First-principles data

According to LDA, a nanosheet of diantimony triselenide (Sb2Se3) in Pnma (2L) has a calculated energy gap of 0.71 eV. When bulk Sb2Se3 (Pnma) is measured, the band gap is 1.2 eV (300 K).

At the r2SCAN level, the (100) surface of Ti2BC in P21/m (13.1 Å film) shows an E_vac − EF of 3.12 eV.

According to BLYP, the (100) Ti4ZrN5 surface in C2/m (4.4 Å slab) has a calculated energy gap of 0.00 eV.

At the PBEsol level, a neutral Zr-on-Ge antisite (Zr_Ge) in zirconium orthogermanate (ZrGeO4) in Cmmm (supercell size: 24 atoms) shows an average outward displacement of the defect's nearest neighbors of 0.135 Å and a largest displacement of a host atom of 0.257 Å.

According to PBEsol, the (0001) AlInTe3 surface in R-3 (6.5 Å slab) has a surface energy σ of 0.17 J/m^2.

According to PBEsol, the (100) LaSi2NbO8 surface in I-4m2 (10.3 Å slab) has an average nearest-neighbor distance ⟨dNN⟩ of 1.730 Å, a slab thickness d between the centres of the outermost atoms of 9.217 Å and a smallest interatomic separation of 1.593 Å.

According to EAM (force field), Al2Mg in Cmmm has a volume per atom of 18.2 Å^3/atom.

At the PBEsol level, a (11-20)-oriented surface of gray antimony (Sb) (4.4 Å slab) shows an electronic density of states near the Fermi level (within about 0.2 eV) of 0.306 states/eV per atom.